Computed values

[r2SCAN] La₃Rh₂Sn₇ [Cmmm, No. 65]: absorptive part ε_2 of the interband dielectric function averaged from 800 to 2500 nm = 28
[r2SCAN+rVV10] LaPtBi2 [P4/nmm]: product of resistivity and electron mean free path along the least favourable axis = 29.8 ×10⁻¹⁶ Ω m²
[HSE06] CaBiVO5 [Pbca]: calculated direct band gap = 4.68 eV, calculated energy gap including spin-orbit interaction = 4.38 eV, calculated minimum vertical band gap in the presence of SOC = 4.43 eV
[HSE06] La₃OsO₇ [Cmcm, No. 63]: calculated bandgap = 2.42 eV
[r2SCAN] Cr₄As₃ [Cm, No. 8]: normalized volume derivative of the magnetic moment, (V/M)(dM/dV) = 0.77, bulk modulus of elasticity = 92.9 GPa
[r2SCAN+U+rVV10] CsCuFe₂I₈ [C2/m, No. 12]: mean Bader charge on cesium atoms = 0.85 e, mean Bader charge on copper atoms = 0.53 e, mean Bader charge on iron atoms = 1.11 e, mean Bader charge on iodine atoms = -0.45 e
[r2SCAN shifted to the HSE06 gap] Tl₃Sc(BO₃)₂ [P3̄m1, No. 164]: E_onset (direct absorption, α = 1/μm) = 3.45 eV, calculated absorption threshold measured from the band-gap energy = 0.10 eV, E_onset (direct absorption, α = 10/μm) = 3.50 eV, 589 nm absorption coefficient due to k-conserving transitions = 0.00 per μm, limiting efficiency of a 0.5-micrometre-thick solar cell based on the direct absorption spectrum = 1.4 %
[r2SCAN+rVV10] C₃H₃F₃LiNO₃S [P2₁/c, No. 14]: shortest C–H distance = 1.09 Å, shortest C–N distance = 1.15 Å, shortest C–F distance = 1.33 Å, shortest O–S distance = 1.45 Å, shortest Li–O distance = 1.91 Å
[HSE06] Sr₂AgBi [Fm3̄m, No. 225]: calculated direct band gap = 0.06 eV, calculated energy gap including spin-orbit interaction = 0.00 eV
[r2SCAN] Ir3Pt [P4/mmm]: optical absorption per unit volume of a small spherical particle in water between 400 and 700 nm = 7.4 μm²/μm³, optical absorption per unit volume of a small spherical particle in water between 700 and 1350 nm = 1.6 μm²/μm³
[r2SCAN] Sc₂Ru₅B₄ [Pbam, No. 55]: calculated bandgap = 0.00 eV
[r2SCAN] La₄Rh₃Pt [Pmm2, No. 25]: C11 = 126 GPa, C12 = 77.2 GPa, C13 = 60.4 GPa, C22 = 108 GPa, C23 = 75.0 GPa, C33 = 96.2 GPa
[r2SCAN] ScAu₆In [C2/m, No. 12]: Fermi-level density of states = 0.32 per eV per atom
[r2SCAN+rVV10] KCePo₂ [R3̄m, No. 166]: electron occupation of the 3p subshell per potassium atom = 6.0, centre of gravity of the occupied K 3p states with respect to the top of the valence band = -14.27 eV, electron occupation of the 5d subshell per cerium atom = 1.7, centre of gravity of the occupied Ce 5d states with respect to the top of the valence band = -2.23 eV, electron occupation of the 4f subshell per cerium atom = 1.2, centre of gravity of the occupied Ce 4f states with respect to the top of the valence band = -0.12 eV
[r2SCAN] HfGa₂Al₈ [Immm, No. 71]: reflection dip wavelength λ_dip = 470 nm, reflectance at the dip = 67 %
[HSE06] CrCo₃P₄ [Pm, No. 6]: magnitude of the largest Cr magnetic moment within atomic spheres = 1.64 μB, magnitude of the largest Co magnetic moment within atomic spheres = 1.12 μB